Compound; Space group; System; Functional; Electron affinity [eV]
(0001)-oriented InGaVF6 surface; P312, no. 149; half a plane of In termination above 3 F, from the bulk band edges; r2SCAN+U; 2.12